Computed values

PBE predicts that B2 LuAu (110) (t_film = 10.0 Å) has a work function Φ of 3.56 eV.
LDA predicts that a two-dimensional (2D) nanosheet of Zr2VSe6 has a work function Φ of 5.78 eV.